First-principles data

Within rev-vdW-DF2, the band of the Si-O stretch of OH bonded to Si (the lower in wavenumber of 2 such; 3 modes per cell) at the reacting site before the step O-H* + HfCl4 → O-HfCl3* + HCl on (10$\bar{1}$0) surface of α-quartz SiO$_2$ bearing 7.6 vicinal silanols per nm² (1.3 nm² cell) is found to have a mean bond length ⟨r⟩ of the stretching bonds of 1.648 Å.